Calculations on tetragonal FrSrSb (space group P4/nmm) with r2SCAN+rVV10 yield an electron effective mass mn* (density of states) of 0.20 m_e, an effective density of states at the conduction band edge at 300 K of 2.3e+18 per cm³, an energy separation between the two lowest conduction bands of 0.38 eV, a hole effective mass of 1.2 m_e, a DOS effective mass m*_DOS (holes) of 3.0 m_e and a hole effective density of states (Nv) at 300 K of 1.3e+20 per cm³.

With r2SCAN+rVV10, we obtain for monoclinic C6H10N8O8Zn3 (space group P2_1/c) an electron effective mass mn* (density of states) of 6.8 m_e, an effective density of states at the conduction band edge at 300 K of 4.5e+20 per cm³, an energy separation between the two lowest conduction bands of 0.00 eV, a hole effective mass of 2.6 m_e, a DOS effective mass m*_DOS (holes) of 6.9 m_e and a hole effective density of states (Nv) at 300 K of 4.6e+20 per cm³.

Calculations on orthorhombic Ca5Al2Ge2N8 (space group Pbcn) with r2SCAN yield an electron effective mass mn* (density of states) of 0.37 m_e, an effective density of states at the conduction band edge at 300 K of 5.6e+18 per cm³, an energy separation between the two lowest conduction bands of 0.14 eV, a hole effective mass of 1.1 m_e, a DOS effective mass m*_DOS (holes) of 2.4 m_e and a hole effective density of states (Nv) at 300 K of 9.1e+19 per cm³.

With r2SCAN+rVV10, we obtain for C14H17ClN2OS2 (space group P-1) an electron effective mass mn* (density of states) of 11 m_e, an effective density of states at the conduction band edge at 300 K of 9.6e+20 per cm³, an energy separation between the two lowest conduction bands of 0.00 eV, a hole effective mass of 14 m_e, a DOS effective mass m*_DOS (holes) of 9.1 m_e and a hole effective density of states (Nv) at 300 K of 6.8e+20 per cm³.

With r2SCAN+rVV10, we obtain for monoclinic Ba2SnAsP (space group P2_1/m) an electron effective mass mn* (density of states) of 1.9 m_e, an effective density of states at the conduction band edge at 300 K of 6.5e+19 per cm³, an energy separation between the two lowest conduction bands of 0.32 eV, a hole effective mass of 0.91 m_e, a DOS effective mass m*_DOS (holes) of 1.7 m_e and a hole effective density of states (Nv) at 300 K of 5.6e+19 per cm³.

Calculations on cubic Fr2NaYbF6 (space group Fm-3m) with r2SCAN yield an electron effective mass mn* (density of states) of 20 m_e, an effective density of states at the conduction band edge at 300 K of 2.3e+21 per cm³, a separation between the lowest conduction band and the next one of the same spin of 4.36 eV, an energy offset to the CBM of the other spin channel of 4.39 eV, a DOS effective mass m*_DOS (holes) of 42 m_e and a hole effective density of states (Nv) at 300 K of 6.9e+21 per cm³.

With r2SCAN+rVV10, we obtain for cubic Na6PbBr8 (space group Fm-3m) an electron effective mass mn* (density of states) of 1.9 m_e, an effective density of states at the conduction band edge at 300 K of 6.8e+19 per cm³, an energy separation between the two lowest conduction bands of 0.38 eV, a hole effective mass of 2.2 m_e, a DOS effective mass m*_DOS (holes) of 8.2 m_e and a hole effective density of states (Nv) at 300 K of 5.9e+20 per cm³.

Calculations on hexagonal SrIn2N2 (space group P6_3/mmc) with r2SCAN yield an electron effective mass mn* (density of states) of 0.12 m_e, an effective density of states at the conduction band edge at 300 K of 1e+18 per cm³, an energy separation between the two lowest conduction bands of 1.30 eV, a hole effective mass of 0.37 m_e, a DOS effective mass m*_DOS (holes) of 1.2 m_e and a hole effective density of states (Nv) at 300 K of 3.1e+19 per cm³.

Calculations on BaZr2F10 (space group C2/c) with r2SCAN yield an electron effective mass mn* (density of states) of 6.1 m_e, an effective density of states at the conduction band edge at 300 K of 3.8e+20 per cm³, an energy separation between the two lowest conduction bands of 0.02 eV, a hole effective mass of 30 m_e, a DOS effective mass m*_DOS (holes) of 20 m_e and a hole effective density of states (Nv) at 300 K of 2.3e+21 per cm³.

Calculations on K2ScCrS4 (space group P2/m) with r2SCAN yield an electron effective mass mn* (density of states) of 2.0 m_e, an effective density of states at the conduction band edge at 300 K of 7.3e+19 per cm³, a separation between the lowest conduction band and the next one of the same spin of 0.23 eV, a hole effective mass of 1.3 m_e, a DOS effective mass m*_DOS (holes) of 2.0 m_e and a hole effective density of states (Nv) at 300 K of 6.8e+19 per cm³.

With r2SCAN+U, we obtain for triclinic BaFe2(PO4)2 (space group P1) an electron effective mass mn* (density of states) of 12 m_e, an effective density of states at the conduction band edge at 300 K of 1.1e+21 per cm³, a separation between the lowest conduction band and the next one of the same spin of 0.07 eV, a hole effective mass of 15 m_e, a DOS effective mass m*_DOS (holes) of 14 m_e and a hole effective density of states (Nv) at 300 K of 1.3e+21 per cm³.

With r2SCAN, we obtain for rhombohedral K3(CO3)F (space group R-3c) an electron effective mass mn* (density of states) of 0.58 m_e, an effective density of states at the conduction band edge at 300 K of 1.1e+19 per cm³, an energy separation between the two lowest conduction bands of 1.47 eV, a hole effective mass of 9.2 m_e, a DOS effective mass m*_DOS (holes) of 7.0 m_e and a hole effective density of states (Nv) at 300 K of 4.6e+20 per cm³.

Calculations on tetragonal RbKYb2P2 (space group P4mm) with r2SCAN+rVV10 yield an electron effective mass mn* (density of states) of 0.72 m_e, an effective density of states at the conduction band edge at 300 K of 1.5e+19 per cm³, an energy separation between the two lowest conduction bands of 0.19 eV and a ΔE(VB1–VB2) of 0.00 eV.

Calculations on C10H10N2S6Zn (space group C2/c) with r2SCAN+rVV10 yield an electron effective mass mn* (density of states) of 3.6 m_e, an effective density of states at the conduction band edge at 300 K of 1.7e+20 per cm³, an energy separation between the two lowest conduction bands of 0.00 eV, a hole effective mass of 9.9 m_e, a DOS effective mass m*_DOS (holes) of 8.7 m_e and a hole effective density of states (Nv) at 300 K of 6.4e+20 per cm³.

Calculations on orthorhombic Ag2NiF4 (space group Pbam) with r2SCAN+U yield an electron effective mass mn* (density of states) of 0.53 m_e, an effective density of states at the conduction band edge at 300 K of 9.7e+18 per cm³, a separation between the lowest conduction band and the next one of the same spin of 1.33 eV, a hole effective mass of 4.2 m_e, a DOS effective mass m*_DOS (holes) of 4.5 m_e and a hole effective density of states (Nv) at 300 K of 2.4e+20 per cm³.

Calculations on monoclinic CsRb(ClO3)2 (space group C2/c) with r2SCAN yield an electron effective mass mn* (density of states) of 9.7 m_e, an effective density of states at the conduction band edge at 300 K of 7.6e+20 per cm³, an energy separation between the two lowest conduction bands of 0.00 eV, a hole effective mass of 13 m_e, a DOS effective mass m*_DOS (holes) of 11 m_e and a hole effective density of states (Nv) at 300 K of 9.8e+20 per cm³.

Calculations on hexagonal La3WO6(BO3) (space group P6_3) with r2SCAN yield an electron effective mass mn* (density of states) of 4.9 m_e, an effective density of states at the conduction band edge at 300 K of 2.7e+20 per cm³, an energy separation between the two lowest conduction bands of 0.06 eV, a hole effective mass of 9.3 m_e, a DOS effective mass m*_DOS (holes) of 17 m_e and a hole effective density of states (Nv) at 300 K of 1.7e+21 per cm³.

With r2SCAN, we obtain for trigonal Rb3RuO5 (space group P3_121) an electron effective mass mn* (density of states) of 13 m_e, an effective density of states at the conduction band edge at 300 K of 1.2e+21 per cm³, a separation between the lowest conduction band and the next one of the same spin of 0.00 eV, an energy offset to the CBM of the other spin channel of 0.00 eV, a DOS effective mass m*_DOS (holes) of 13 m_e and a hole effective density of states (Nv) at 300 K of 1.2e+21 per cm³.

With r2SCAN+rVV10, we obtain for triclinic C9H3BrOS2 (space group P-1) an electron effective mass mn* (density of states) of 8.0 m_e, an effective density of states at the conduction band edge at 300 K of 5.7e+20 per cm³, an energy separation between the two lowest conduction bands of 0.01 eV, a hole effective mass of 23 m_e, a DOS effective mass m*_DOS (holes) of 11 m_e and a hole effective density of states (Nv) at 300 K of 9.4e+20 per cm³.

Calculations on C5H7Cl2N5 (space group Pnma) with r2SCAN+rVV10 yield an electron effective mass mn* (density of states) of 2.4 m_e, an effective density of states at the conduction band edge at 300 K of 9.6e+19 per cm³, an energy separation between the two lowest conduction bands of 0.00 eV, a hole effective mass of 2.2 m_e, a DOS effective mass m*_DOS (holes) of 4.9 m_e and a hole effective density of states (Nv) at 300 K of 2.7e+20 per cm³.

Calculations on Tl2Ca3F8 (space group C2/m) with r2SCAN+rVV10 yield an electron effective mass mn* (density of states) of 2.2 m_e, an effective density of states at the conduction band edge at 300 K of 8.2e+19 per cm³, an energy separation between the two lowest conduction bands of 0.14 eV, a hole effective mass of 3.7 m_e, a DOS effective mass m*_DOS (holes) of 4.9 m_e and a hole effective density of states (Nv) at 300 K of 2.7e+20 per cm³.

Calculations on alpha-rubidium azide with r2SCAN yield an electron effective mass mn* (density of states) of 1.3 m_e, an effective density of states at the conduction band edge at 300 K of 3.8e+19 per cm³, an energy separation between the two lowest conduction bands of 0.13 eV, a hole effective mass of 2.5 m_e, a DOS effective mass m*_DOS (holes) of 3.1 m_e and a hole effective density of states (Nv) at 300 K of 1.4e+20 per cm³.

Calculations on monoclinic Rb3BiCd2O6 (space group C2/m) with r2SCAN yield an electron effective mass mn* (density of states) of 0.38 m_e, an effective density of states at the conduction band edge at 300 K of 6e+18 per cm³, an energy separation between the two lowest conduction bands of 3.08 eV, a hole effective mass of 3.6 m_e, a DOS effective mass m*_DOS (holes) of 7.0 m_e and a hole effective density of states (Nv) at 300 K of 4.7e+20 per cm³.

Calculations on monoclinic K2PbSc2O6 (space group C2/m) with r2SCAN yield an electron effective mass mn* (density of states) of 0.83 m_e, an effective density of states at the conduction band edge at 300 K of 1.9e+19 per cm³, an energy separation between the two lowest conduction bands of 2.49 eV, a hole effective mass of 4.7 m_e, a DOS effective mass m*_DOS (holes) of 13 m_e and a hole effective density of states (Nv) at 300 K of 1.2e+21 per cm³.